DFT results

r2SCAN+rVV10 predicts that one H<sub>2</sub>S molecule on a freestanding h-BN monolayer with one hydrogen-passivated nanopore (a six-atom hexagon removed, 6 rim atoms, one H per rim atom) (physisorbed configuration) has a distance of its centre of mass from the sheet's mid-plane of 2.69 Å, a lateral distance of its centre of mass from the defect's centre of 0.39 Å, an angle between the line from the molecule's S to the mean of its H and the normal that points away from the sheet of 124 degrees, a Bader charge of the molecule of 0.01 e, a shortest distance from the molecule's H to the sheet's N of 2.73 Å and a shortest distance from the molecule's H to the sheet's H of 2.41 Å. r2SCAN+rVV10 predicts that a single H<sub>2</sub>S molecule on suspended graphene with a one-ring hexavacancy whose 6 edge carbons are substituted by nitrogen (at the maximum of the minimum-energy path through the sheet) (remark: the molecule can also react with the sheet) has a distance of its centre of mass from the sheet's mid-plane of 0.28 Å, a lateral distance of its centre of mass from the defect's centre of 0.12 Å, an acute angle between the line from the molecule's S to the mean of its H and the sheet's normal of 21 degrees, a Bader charge of the molecule of 0.52 e, a shortest distance from the molecule's H to the sheet's N of 1.88 Å and a shortest distance from the molecule's S to the sheet's N of 2.73 Å.